Simulation summary

When the (11-20) surface of Mg2InN (R-3m) (6.4 Å film) is calculated with TM (remark: doubtful: it includes the strain energy of another functional's geometry), the surface energy is 1.31 J/m².

We ran r2SCAN on a (010) slab of Ag₂CdSiSeTe₃ (Cm) (17.5 Å film) and found that its surface energy is 0.36 J/m².